DFT results

Q: What does scalar-relativistic Hartree-Fock give for a neutral Ta atom interacting with a second neutral Ta atom in vacuum (lowest electronic state found, head-on collision, by centre-of-mass energy) (remark: not checked against measurements; lacks spin-orbit coupling, which matters here)?
A: The distance of closest approach r0 at E = 3 eV is 1.910 Å, the distance of closest approach r0 at E = 10 eV is 1.666 Å, the distance of closest approach r0 at E = 30 eV is 1.445 Å and the distance of closest approach r0 at E = 100 eV is 1.194 Å.